Calculated properties

Within hybrid DFT (HSE06), a Ga vacancy with added H near the interface of amorphous SiO2 on amorphous InGaZnO4 (model 2) (2.4 Å from interface 1 on the amorphous InGaZnO4 side) (remark: one site in one model; a metastable level; the glass itself may hold the carrier; the defect moves or rebonds away from this site; includes a wider rearrangement of the stack; its depth differs with its charge; this method missed its lab check) is found to have a transition level above valence band of amorphous InGaZnO4 (0/-1) of 2.47 eV.
the gas-phase dissociation VO(OMe) → V(OMe) + O was studied in PBE0-D3(BJ)//ωB97X-D3(BJ) (remark: not checked against measurements), where its bond dissociation energy at 0 K equals 6.18 eV.
Within DFT (PBEsol), Cu (Fm-3m) (in tension along [111], other stresses relaxed) (remark: not checked against measurements; in r2SCAN an instability sets in before the peak) is found to have an engineering tensile strain at the peak stress of 22.5 %.
A neutral In atom on Si's site in H-covered Si(110) (1.25 nm² cell) was studied in r2SCAN+rVV10 (remark: its k-points omit Γ, so the gap may be too wide), where its highest occupied level of the slab (with In in the top atomic layer, without that site's H, relative to vacuum) equals -4.91 eV and its lowest unoccupied level of the slab (with In in the top atomic layer, without that site's H, relative to vacuum) equals -3.47 eV.
A metal with a share of the trapped electrons at an O vacancy (charge 0) in amorphous InGaZnO_x (In/Ga/Zn molar ratio 4/2/3) was studied in LAK on r2SCAN geometries (remark: such values missed their lab check, which had only other elements; a learned potential made the glass; some sites may ionize in a larger cell; some sites include a lasting rearrangement of the glass), where its size of the quadrupole coupling C_Q of ¹¹⁵In (mean over 21 sites where that is In) equals 240 MHz, its size of the quadrupole coupling C_Q of ¹¹⁵In (lowest of 21 sites where that is In) equals 88 MHz, its size of the quadrupole coupling C_Q of ¹¹⁵In (highest of 21 sites where that is In) equals 460 MHz, its scatter (1σ) of the size of the quadrupole coupling C_Q of ¹¹⁵In (over 21 sites where that is In) equals 94 MHz, its size of the quadrupole coupling C_Q of ¹¹⁵In (mean over the 3 sites where it's bonded to 3 O) equals 319 MHz and its size of the quadrupole coupling C_Q of ¹¹⁵In (mean over the 11 sites where it's bonded to 4 O) equals 260 MHz.
Within rev-vdW-DF2, the band of the Hf-N stretch of N bonded to two C and Hf (mixed with the rock of CH3 bonded to C; skeletal bend at N bonded to two C and Hf; 2 modes per cell) at the reacting site after the step Hf(NEtMe)4 → Hf(NEtMe)3* + NEtMe* on bare p(2x2) Si(100) slab with buckled Si–Si dimers (A_cell = 1.2 nm²) (remark: the product may have lower forms) is found to have a harmonic wavenumber (intensity-weighted mean) of 566 cm-1.
Within r2SCAN ΔSCF on r2SCAN+rVV10 geometries, a Cl atom (in Cl3Hf; bonded to Hf; one of 2 alike) of the adsorbed product of the step O-H* + HfCl4 → O-HfCl3* + HCl on amorphous HfO2 with 6.7 OH per nm² (coverage 0.84 per nm²) (remark: its lab check passed, but had no case like this; one small patch, and a learned potential made the glass; the product may have lower forms) is found to have a core-level Cl 2p3/2 binding energy (from the vacuum level of the adsorbate-free surface, calibrated to one measured line) of 203.13 eV.
Within ωB97M-V/C-PCM//B3LYP-D4, the combined attack of H3PO4(aq) and H3O⁺(aq) that cleaves the Si–N bond in silicon nitride modeled as the cluster Si(NH2)2F-NHSiH3 (3 additional explicit water molecules, 1 M preassociated etchant, associative pathway) (remark: this method missed its lab check; probably overstates the barrier, as another protonated group would leave first; ωB97M-V's Si-N barriers are far below those from measured etch rates) is found to have a Gibbs energy barrier at 25 °C (largest rise from the reactants or any minimum reached first) of 50.2 kJ/mol and a log10 of the Eyring rate per bond in s⁻¹ (25 °C, 1 mol/L of preassociated etchant) of 4.0.
Within DFT (r2SCAN), gallium on the arsenic site in zinc-blende GaAs (No. 216) (defect charge of -2) (remark: such values missed their lab check, which had only other elements; one k-point can split like atoms by about 0.3 eV) is found to have an initial-state Ga 2p binding-energy shift from the perfect crystal (one atom 0.0 Å from the defect's centre) of -2.60 eV and an initial-state Ga 2p binding-energy shift from the perfect crystal (mean over 4 atoms 2.4 Å from the defect's centre) of -1.22 eV.
Within RPBE on r2SCAN geometries, substitutional titanium on the tantalum site in tantalum carbide (TaC) (No. 225) (remark: not checked against measurements) is found to have a solution energy (against bulk Ti and bulk Ta) of -0.93 eV.
The reaction [C6H17N2Si]* + Ru(C6H6)(chd) → [C6H17N2Si]Ru(C6H6)* + chd (Ru(C6H6)(chd) = (benzene)(1,3-cyclohexadiene)ruthenium) at a full inhibitor layer of bis(dimethylamino)dimethylsilane (bound by SiMe2(NMe2)2 → SiC6H17N2* + ½ H2; 1.9 per nm²) on bare ruthenium(0001) (slab cell with a surface area of 1.57 nm²) was studied in optB88-vdW//r2SCAN+rVV10 (remark: not checked against measurements; from a constrained structure, not a true saddle; the true top may be higher), where its transition-state energy (relative to the separated reactants) equals 2.00 eV and its activation barrier (from the adsorbed state) equals 2.90 eV.
Within rev-vdW-DF2, CH3C(C)NH2 adsorbed on Co(0001) is found to have a net Bader charge on the adsorbate of -0.53 e, a work function change on adsorption (one adsorbate per 0.85 nm²) of -1.10 eV and a highest harmonic wavenumber of the adsorbate of 3395 cm-1.
a single HF molecule on pristine free-standing 2D SiO2 (hexagonal bilayer) (in its well within the opening) was studied in r2SCAN+rVV10, where its distance of its centre of mass from the sheet's mid-plane equals 0.00 Å, its acute angle between the line from the molecule's F to its H and the sheet's normal equals 90 degrees, its Bader charge of the molecule equals -0.05 e, its shortest distance from the molecule's H to the sheet's O equals 1.84 Å, its shortest distance from the molecule's H to the sheet's Si equals 2.57 Å and its F-H bond length in the molecule equals 0.949 Å.
An O atom (bonded to 2 Ga and 1 Zn; 2.61 Å from the defect) at an O vacancy holding one H (charge +1; as H on metal; the missing O was bonded to 3 In and 1 Ga; nearest metals Ga at 1.9 Å, In at 2.2 Å, In at 2.4 Å, In at 2.5 Å and Ga at 3.4 Å) in amorphous In-Ga-Zn oxide (In:Ga:Zn = 2:1:2) was studied in DFT (r2SCAN) (remark: not checked against measurements; a learned potential made the glass; without the cell's charged background, about 0.2 eV higher per unit of positive charge; with the core hole its sign may differ), where its initial-state O 1s binding-energy shift (relative to its element's mean in the defect-free film) equals 0.24 eV and its initial-state O 1s binding-energy shift (relative to the same atom without the defect) equals 0.35 eV.
Within r2SCAN on HSE06 geometries, a pair made of substitutional carbon on the silicon site and a nitrogen-site vacancy in beta-Si3N4 (charge 0, spin 1/2, on the N site with 3 Si at a mean 1.73 Å, about Cs symmetry, nucleus: Si with 3 N at 1.76 to 1.79 Å, 3.34 Å from the atom with the most spin) is found to have a net spin on the atom (in its Voronoi cell) of 0.014 electrons.
Within hybrid DFT (HSE06), substitutional tin on the phosphorus site in In4AsP3 (No. 215) (ordered alloy) (remark: not checked against measurements) is found to have a transition level above valence band (+1/0) of 0.19 eV, a transition level below conduction band (+1/0) of 0.95 eV, a transition level above valence band (0/-1) of 0.47 eV and a transition level below conduction band (0/-1) of 0.67 eV.